r2SCAN gives ordered YSc0.5Al0.5N2 (R3m) a formation energy from the elements of -1.76 eV/atom.
PET-OMAD-S+D3(BJ) (machine-learned potential) predicts that Cs2RbMg3H9 (R-3m) has a formation energy from the elements of -0.33 eV/atom.
PBEsol predicts that Pb4CGe3 (P-4m2) has a formation energy from the elements of 0.68 eV/atom.
PET-OMat-S (machine-learned potential) gives MgTiFe4 intermetallic (F-43m) a formation energy from the elements of -0.14 eV/atom.
PET-OMAD-S (machine-learned potential) gives MgGa2PbN4 (I-42m) a formation energy from the elements of -0.25 eV/atom.
RPA@r²SCAN predicts that the cadmium lead selenide CdPbSe2 (P4/mmm) has a formation energy from the elements of -0.56 eV/atom.
r2SCAN predicts that MgPb2SSe2 (Cmc21) has a formation energy from the elements of -0.92 eV/atom.
r²SCAN+rVV10 predicts that PtNi2Co3 intermetallic (P4/mmm) has a formation energy from the elements of 0.00 eV/atom.
PBEsol gives SiSe2O6 (P21/c) a formation energy from the elements of -1.46 eV/atom.
SCAN predicts that TiRuAl5 intermetallic (P4/mmm) has a formation energy from the elements of -0.53 eV/atom.
PET-MAD-S 1.6 (machine-learned potential) predicts that the cesium potassium cadmium sulfide CsKCdS2 (P3m1) has a formation energy from the elements of -1.01 eV/atom.
r2SCAN predicts that the rubidium telluride RbTe (Pbam) has a formation energy from the elements of -1.03 eV/atom.
SCAN+rVV10 gives Au2AgZn intermetallic (Cmmm) a formation energy from the elements of -0.15 eV/atom.
HSE06 predicts that IrRhHgGa intermetallic (F-43m) has a formation energy from the elements of -0.17 eV/atom.
HSE06 gives TiTaWPt (P4mm) (remark: doubtful: it includes the strain energy of another functional's geometry) a formation energy from the elements of -0.50 eV/atom.
PBEsol gives In2SnSTe2 (P3m1) a formation energy from the elements of -0.31 eV/atom.
HSE06 gives ordered Sn0.75Ge0.25 (C2/m) a formation energy from the elements of 0.07 eV/atom.
SOGGA predicts that Sn5Si3 (P-43m) has a formation energy from the elements of 0.13 eV/atom.
HSE06 predicts that the aluminum titanium oxide Al4TiO8 (C2/m) has a formation energy from the elements of -3.15 eV/atom.
MACE-MPA-0 (machine-learned potential) gives AuBiOSe (Cmme) a formation energy from the elements of -0.67 eV/atom.
r2SCAN predicts that ordered CdAl0.75Ga0.25AsO (P1) has a formation energy from the elements of -1.04 eV/atom.
HSE06 gives the manganese tin sulfide MnSnS4 (P2/m) (remark: doubtful: it includes the strain energy of another functional's geometry) a formation energy from the elements of -0.45 eV/atom.
PBEsol gives the lithium yttrium antimonide Li3YSb2 (P-3m1) a formation energy from the elements of -0.86 eV/atom.
vdW-DF3-opt2 gives GaInNAs (Pmn21) a formation energy from the elements of -0.15 eV/atom.
r²SCAN+D3(BJ) predicts that NaH2I (P21/m) has a formation energy from the elements of -0.81 eV/atom.
PBEsol predicts that half-Heusler ScPtSn has a formation energy from the elements of -1.03 eV/atom.
HSE06 gives Cd2Zn4S3Se3 (P3m1) a formation energy from the elements of -0.83 eV/atom.
optB86b-vdW predicts that Lu3O4Br (P4/mmm) has a formation energy from the elements of -3.37 eV/atom.
r2SCAN gives Pd3CuGa2 (P4/mmm) a formation energy from the elements of -0.48 eV/atom.
HSE06 predicts that the magnesium hafnium gold silicide MgHfAu2Si2 (P-6m2) (remark: doubtful: it includes the strain energy of another functional's geometry) has a formation energy from the elements of -0.50 eV/atom.
LDA gives KLaBaF6 (P3) (remark: doubtful: it includes the strain energy of another functional's geometry) a formation energy from the elements of -4.00 eV/atom.
HSE06 predicts that MoAl2 intermetallic (P2/m) (remark: doubtful: it includes the strain energy of another functional's geometry) has a formation energy from the elements of -0.09 eV/atom.